We ran PBEsol (partly with r2SCAN force constants) + T-matrix and Boltzmann transport on a Be_Al center in alpha-Al2O3 (space group No. 167) (charge +3, Be relaxed off the site, no free-carrier scattering, 1e20 defects/cm³) (remark: the same calculation in r2SCAN missed its lab check on dopants that give free carriers) and found that its mean phonon-defect scattering rate τ⁻¹ at 2 THz from the mass perturbation VM alone is 0.034 ns⁻¹, its mean phonon-defect scattering rate τ⁻¹ at 3 THz from the mass perturbation VM alone is 0.17 ns⁻¹, its mean phonon-defect scattering rate τ⁻¹ at 4 THz from the mass perturbation VM alone is 0.56 ns⁻¹, its mean phonon-defect scattering rate τ⁻¹ at 6 THz from the mass perturbation VM alone is 3.3 ns⁻¹, its mean phonon-defect scattering rate τ⁻¹ at 8 THz from the mass perturbation VM alone is 15 ns⁻¹ and its mean phonon-defect scattering rate τ⁻¹ at 12 THz from the mass perturbation VM alone is 23 ns⁻¹.